First-principles data

With DFT-HSE06, we obtain for oxygen interstitial near the heterointerface of an amorphous La2O3 film on amorphous SiO2 (2.7 Å into the amorphous La2O3 layer from interface #1, charge-0 geometry bonded to 2 La + 1 O, charge--2 geometry bonded to 3 La + 1 Si) (remark: one site in one model; shallow levels aren't counted; includes a wider rearrangement of the stack; the defect moves or rebonds away from this site) a stable charge state at the a-La2O3 VBM of 0.00 e and a stable charge state with the Fermi level at the conduction band minimum of a-La2O3 of -2 e. Calculations on oxygen vacancy near the a-La2O3/a-HfO2 interface (at a depth of 1.2 Å in amorphous La2O3 from interface 1, with 1 Hf and 3 La nearest neighbors) with DFT-r2SCAN (remark: one site in one model; shallow levels aren't counted; includes a wider rearrangement of the stack; a lower structure may be missing) yield a stable charge state at the a-La2O3 VBM of 2 e and a stable charge state with the Fermi level at the conduction band minimum of a-La2O3 of -1 e.